Simulation summary

Within B2GP-PLYP-D3(BJ)//ωB97X-D3(BJ), the gas-phase dissociative electron attachment e⁻ + CF3OH → CF3 + OH⁻ (parent molecule: trifluoromethanol) (remark: not checked against measurements) is found to have a thermodynamic threshold energy at 0 K of 3.01 eV. the polar dissociation of an isolated SiBrI molecule to SiI⁺ and Br⁻ by electron impact was studied in r2SCAN-D4//ωB97X-D3(BJ) (remark: not checked against measurements), where its thermodynamic threshold energy at 0 K equals 7.66 eV. Within PBE0-D3(BJ)//ωB97X-D3(BJ), the gas-phase dissociative ionization e⁻ + RhCp(CO)(N2) → Rh(CO)(N2)⁺ + Cp + 2 e⁻ (remark: not checked against measurements) is found to have a thermodynamic threshold energy at 0 K of 10.86 eV. the gas-phase dissociative electron attachment e⁻ + In(MeCp) → In⁻ + MeCp was studied in ωB97M-V//ωB97X-D3(BJ) (remark: not checked against measurements; an atom's spin-orbit lowering may be too small), where its thermodynamic threshold energy at 0 K equals 2.80 eV.